Within HSE, Cl substituting for N (next to 2 Hf, 1 Nb and 3 Zr) in HfZr2NbN4 in P2/m (1 in 16) is found to have a density of states within about 0.4 eV of the Fermi level of 0.246 states/eV per atom.